Computed values

crystal  symmetry  case  theory  remark  result
TiRuPdGa  I-4m2, tetragonal  -  LDA  -  density of electronic states g(E) within roughly 0.2 eV on either side of the Fermi level 0.326 states/eV per atom; mean magnitude of the group velocity on the Fermi surface 5.411 10⁵ m/s
Rb3Li2I5  Immm  -  PBEsol  -  bulk modulus 14 GPa
TiVTa6  P4/mmm, tetragonal  -  PET-MAD-S 1.6 (machine-learned potential)  -  lowest optical phonon frequency at Γ (imaginary shown as negative) 80.70 cm-1
BeCu2I4  I-42m, tetragonal  -  GFN1-xTB (tight binding)  -  lowest optical phonon frequency at Γ (imaginary shown as negative) 55.00 cm-1
CsNaS  R-3m, rhombohedral  -  PET-OMAD-S (machine-learned potential)  -  lowest optical phonon frequency at Γ (imaginary shown as negative) 45.12 cm-1
MoPt2  Immm, orthorhombic  -3% [010] uniaxial strain, lateral dimensions fixed  r2SCAN  -  density of electronic states g(E) within roughly 0.2 eV on either side of the Fermi level 0.575 states/eV per atom; mean magnitude of the group velocity on the Fermi surface 5.523 10⁵ m/s; strain energy Es 19.49 meV atom⁻¹; axial stress under uniaxial loading (tensile positive) -14.28 GPa
Ba2CuO2F  R-3m, rhombohedral  -  r2SCAN+rVV10  doubtful  orientationally averaged effective hole mass (harmonic average) 5.271 mₑ
ordered CdNSe1.5S1.5  P1, triclinic  -  rVV10  -  calculated band-gap energy 0.00 eV
Ta4Rh3  P6/mmm  -  r2SCAN  -  basal-plane resistivity due to electron-phonon scattering at room temperature 44.91 uOhm cm; phonon-limited electrical resistivity ρc at room temperature 29.67 uOhm cm; EPC constant λ 0.595; mean free path of electrons at room temperature 4.485 nm
Hf2C  P-31m, trigonal  -  PBEsol  without LO-TO splitting  ω_max(Γ) 577 cm-1
CsRbThPbS4  P2/m, monoclinic  -  r2SCAN  -  ε(0) 19.0
Mg6ZnGa  Pm-3, cubic  -  r2SCAN  -  density of electronic states g(E) within roughly 0.2 eV on either side of the Fermi level 0.297 states/eV per atom
ordered TaPTe0.25Se0.75  C2, monoclinic  -  r2SCAN  -  density of electronic states g(E) within roughly 0.4 eV on either side of the Fermi level 0.373 states/eV per atom; highest Γ-point phonon frequency of the simulation cell 343.9 cm-1; ΔE_mix vs. Immm TaPSe and Immm TaPTe 19.78 meV atom⁻¹
CdIn2Te2Se2  C2  -  HSE06  -  lowest optical phonon frequency at Γ (imaginary shown as negative) 49.32 cm-1
ScGe2NbO8  I-4m2, tetragonal  using the YGe2NbO8 cell parameters  HSE06  -  calculated band-gap energy 4.45 eV
K2CdSnS4  I-4, tetragonal  -  PBEsol  -  atomic volume 28.2 Å³/atom